Computed values

| Formula | Symmetry | Method | Volume [Å³ per atom] |
|---|---|---|---|
| monoclinic Cd<sub>2</sub>Hg<sub>3</sub>Se<sub>2</sub>Te<sub>3</sub> | Cm | Stillinger-Weber (force field) | 31.3 |